Simulation summary

* slab model of the orthorhombic Pca21 Hf<sub>0.5</sub>Zr<sub>0.5</sub>O<sub>2</sub> (100) surface (free-standing, 6 cation layers), polar axis ∥ c, alternating Hf/Zr planes, relaxed in-plane cell, as-cut areas, clean, +/− faces from as-cut P: HSE06 on r²SCAN+rVV10 geometries (remark: not checked against measurements; the film left that phase as it relaxed, and what it became depends on the search; the k-mesh can miss a band edge) ionisation energy (polarization's positive face) 9.15 eV, ionisation energy (polarization's negative face) 9.16 eV, electron affinity (polarization's positive face) 3.51 eV, electron affinity (polarization's negative face) 3.51 eV, calculated band gap (counting any surface states) 5.64 eV
* slab model of the tetragonal HfO<sub>2</sub> (101) surface (P42/nmc, free-standing, 5 cation layers), Miller indices refer to a 3.6 × 3.6 × 5.2 Å cell, 4 O per 45 Å² cell on each surface replaced by 2 F each: one-shot HSE06 on r²SCAN+rVV10 orbitals and geometries (remark: this method missed its lab check; it may have no barrier to the lower form; only metastable; the k-mesh can miss a band edge) ionisation energy (from the bulk band edge, mean of both faces) 10.50 eV
* M-phase (P21/c) ZrO<sub>2</sub> (001) film with 3 layers of metal ions and vacuum on both sides, clean surface: r²SCAN+rVV10 (remark: the same calculation in HSE06 missed its lab check; it may have no barrier to the lower form; only metastable; the k-mesh can miss a band edge) ionisation energy (from the bulk band edge, face with the higher vacuum level) 7.67 eV, ionisation energy (from the bulk band edge, face with the lower vacuum level) 7.44 eV